Q: What does PBE give for cubic Sn4Pt3U3 (space group I-43d)?
A: The net moment is 0.2 μB per atom.

Task: estimate the HSE06 result for hexagonal AgLuO2 (space group P63/mmc).
Answer: net moment 0.0 μB per atom

Q: What does r2SCAN+D4 give for orthorhombic Hg6S3F2 (space group Fmm2)?
A: The net moment is 0.0 μB per atom.

Q: What does r2SCAN give for KHgZn (space group Pnma)?
A: The net moment is 0.0 μB per atom.

Q: What does r2SCAN+rVV10 give for KYTe2 (space group P63/mmc)?
A: The net moment is 0.0 μB per atom.

Q: What does r2SCAN+U give for monoclinic Fe3Mg3O8 (space group C2/m) (remark: the magnetic order is undecided)?
A: The net moment is 1.0 μB per atom.

Q: What does r2SCAN+rVV10 give for monoclinic CoAgP2Se6 (space group C2/c)?
A: The net moment is 0.0 μB per atom.

Q: What does r2SCAN give for monoclinic sodium zinc phosphate (NaZnPO4) (space group C2)?
A: The net moment is 0.0 μB per atom.

Task: estimate the r2SCAN+U+rVV10 result for Rb2MnBr4 (space group I4/mmm).
Answer: net moment 0.0 μB per atom

Q: What does r2SCAN+rVV10 give for cubic CoAgCs2Br6 (space group Fm-3m)?
A: The net moment is 0.0 μB per atom.

Task: estimate the r2SCAN result for tetragonal FeMnSe2 (space group P-4m2).
Answer: net moment 0.0 μB per atom

Task: estimate the PBE result for AgAuZn2 (space group Fm-3m).
Answer: net moment 0.0 μB per atom

Task: estimate the HSE06 result for Na2C2O5 (space group Imm2).
Answer: net moment 0.0 μB per atom

Task: estimate the r2SCAN+U result for Ba4MnO5 (space group Immm) (remark: the magnetic order is undecided).
Answer: net moment 0.4 μB per atom

Q: What does r2SCAN give for A-site-ordered perovskite Cr4Cu3CaO12?
A: The net moment is 0.0 μB per atom.

Task: estimate the PBE result for monoclinic NaK2SbS3 (space group Cc).
Answer: net moment 0.0 μB per atom

Task: estimate the r2SCAN result for orthorhombic SnCdLi2S4 (space group Pmn21).
Answer: net moment 0.0 μB per atom

Task: estimate the r2SCAN result for tetragonal NiLaPO (space group P4/nmm).
Answer: net moment 0.0 μB per atom

Q: What does r2SCAN+D4 give for trigonal TiSbTe2 (space group P-3m1)?
A: The net moment is 0.0 μB per atom.

Q: What does r2SCAN give for Li2NiGa4 (space group P4/mmm)?
A: The net moment is 0.0 μB per atom.

Task: estimate the r2SCAN+U result for MnO2 (space group P2/m).
Answer: net moment 0.7 μB per atom

Q: What does r2SCAN give for hexagonal Rh6NaAs4 (space group P-6m2)?
A: The net moment is 0.0 μB per atom.

Q: What does r2SCAN+rVV10 give for rhombohedral SmPmN2 (space group R-3m) (remark: 4f moments left out)?
A: The net moment is 0.0 μB per atom.

Q: What does r2SCAN give for monoclinic Tc2MnO8 (space group C2/c)?
A: The net moment is 0.0 μB per atom.